* Cd₄CuNi [P6₂22]: PBE highest spin moment of any atom 0.000 Bohr magnetons
* Mn₂Na₆O₅ [P4₂/mnm]: PBE+U highest spin moment of any atom 3.980 Bohr magnetons
* cubic perovskite potassium nickel trifluoride [Pm3̄m], +0.75% biaxial strain in the (001) plane: PBEsol+U (remark: not the ground state) highest spin moment of any atom 1.800 Bohr magnetons, E_strain 0.906 meV per atom, mean biaxial stress (tension positive) 1.511 GPa; vs measured: unstrained KNiF3 (perovskite, Pm-3m): ordered moment = 1.9 μB (for Ni, neutron diffraction)
* cadmium manganite [Fddd]: PBE highest spin moment of any atom 3.549 Bohr magnetons
* CrYRbO₄ [P4/nmm]: r2SCAN highest spin moment of any atom 1.980 Bohr magnetons
* Al₄MgCoO₈ [F4̄3m]: HSE03 highest spin moment of any atom 2.676 Bohr magnetons
* MnMg₄O₅ [R3̄m], -1.6% uniaxial strain along [0001]: PBEsol+U highest spin moment of any atom 4.635 Bohr magnetons
* Mn₂OS [P2₁/m], -2.4% biaxial strain in the (100) plane, other dimensions held: PBE highest spin moment of any atom 3.994 Bohr magnetons
* CoFeF₄ [Cmmm], -1.6% uniaxial strain along [010]: PBE highest spin moment of any atom 3.623 Bohr magnetons
* chromium vanadate [P4̄2₁m], +2.4% biaxial strain in the (100) plane: r2SCAN highest spin moment of any atom 2.647 Bohr magnetons; vs measured: unstrained CrVO4 (CrVO4 type, Cmcm): ordered moment = 2.1 μB (for Cr, neutron diffraction)
* Cs2MnTe2 [Ibam]: SCAN highest spin moment of any atom 4.398 Bohr magnetons
* rutile vanadium dioxide: PBEsol (remark: doubtful) highest spin moment of any atom 0.801 Bohr magnetons